Computed values

Formula	Case	Theory	Remark	Distance from the attacked Ta to the leaving N [Å]	Distance from the attacked Ta to the molecule's attacking H [Å]	Distance from the molecule's attacking H to the transferred H [Å]	Distance from the leaving N to the transferred H [Å]
amorphous Ta3N5	reaction Ta-N + H2 → Ta-H + H-N of one molecule with one Ta-N bond, at one 2.15 Å bond picked as typical, with the attacked Ta bonded to 6 N, and the leaving N to 4 Ta at angles of 77°, 103° and 163° to the bond, in the product	r2SCAN+rVV10	a learned potential made the glass; the attacked bond doesn't fully break	2.28	1.86	2.17	1.04